Crystal & Symmetry & System & Theory & Remark & Result \\
\hline
HCl-dosed clean amorphous HfO$_2$, 10.0 HCl/nm² & - & recoil ejection of HCl from the surface, kick along the outward normal to the group HCl as a whole, which has no covalent bonds to the surface and whose Cl lies 1.31 Å below the highest atom, 1.19 nm² cell at 0 K & HSE06 on r2SCAN geometries & not checked against measurements; a learned potential made the glass & frozen-atom removal energy (to take neutral HCl far away with every atom frozen) 0.28 eV \\
Ge(110) surface with each topmost Ge atom bonded to one H atom & - & etch step (*Ge)(*GeH)2Ge• + BCl3(g) → (*Ge)(*GeH)2GeCl + BCl2(g) (the dangling bond taking Cl from BCl3), 1.36 nm² cell & RPBE//r2SCAN+rVV10 & r2SCAN+rVV10 missed its lab check on barriers; semilocal DFT tends to lower or remove radicals' barriers; the product is barely a minimum & reverse barrier (from the adsorbed products) 0.01 eV \\
α-AlF$_3$ & R$\bar{3}$c & vanadium-on-Al substitution & DD-RSH-CAM & a further charge may be stable; this method missed its lab check & lowest stable charge -1 e \\
3C-SiC & F-43m & interstitial Si, 3C polytype, charge +2, spin 1, about C3v symmetry, nucleus: C with 4 Si at 1.82 to 1.90 Å, 3.66 Å from the atom with the most spin, mean of 9 alike & DD-PBE0 on HSE06 geometries & the ground state is unsure; the cell is far too small for this state & isotropic ¹³C hyperfine coupling a 12.5 MHz; axial ¹³C hyperfine coupling b (A∥ = a + 2b) 0.05 MHz; net spin on the atom (in its Voronoi cell) 0.007 electrons \\
single F-for-O substitution in an amorphous InGaZnO$_4$ model obtained by cooling at 3 K ps⁻¹ & - & at an O site originally bonded to Ga at 1.89 Å, Ga at 1.89 Å, Ga at 1.92 Å & HISS & a learned potential made the glass; not checked against measurements; one site in one model; includes a lasting rearrangement of the glass & Fermi level, counted upwards from the conduction band minimum, at which the ion takes two electrons and parts into a neutral O vacancy and a distant ion (charge +1) 0.57 eV \\
amorphous Na2Si2O5 & - & one H2 molecule, at one cell's lowest site, centred 2.32 Å from the nearest atom of the undisturbed glass, closest contact H to O 2.33 Å, at rest & r2SCAN+rVV10 & a learned potential made the glass & harmonic wavenumber of the guest with the glass held still (highest mode) 4210 cm-1; harmonic wavenumber of the guest with the glass held still (2nd highest mode) 720 cm-1; harmonic wavenumber of the guest with the glass held still (3rd highest mode) 520 cm-1; harmonic wavenumber of the guest with the glass held still (4th highest mode) 390 cm-1; harmonic wavenumber of the guest with the glass held still (5th highest mode) 280 cm-1; harmonic wavenumber of the guest with the glass held still (6th highest mode) 130 cm-1 \\
free-standing (111) slab of polar orthorhombic (Pca21) Hf$_{0.5}$Zr$_{0.5}$O$_2$ with 6 cation layers & - & polar axis c, Hf and Zr in alternate planes, with 1 × (OH⁻ added on the positive face and H⁺ added on the negative face), doped with 2 N for O and 1 O vacancy per 45 Å² cell, dopants in the outermost cation layer at the polarization's negative face & r2SCAN on r2SCAN+rVV10 geometries & not checked against measurements; includes a lasting rearrangement of the host; sensitive to the arrangement of H & change on doping in the vacuum-level step (polarization's positive face minus polarization's negative face) -0.30 eV \\
otherwise hydrogen-covered silicon (110) face & - & band of the Si-H stretch of SiH bonded to Ge and two Si (one mode per cell) at the reacting site after the step Br* + H* → HBr(g) (at two bonded surface atoms (Ge-Br and Ge-H)), 1.3 nm² cell & r2SCAN+rVV10 & the product may have lower forms & mean length of the stretching bonds 1.497 Å; Cartesian force constant between the bond's two atoms (along the bond) 15.6 eV/Å² \\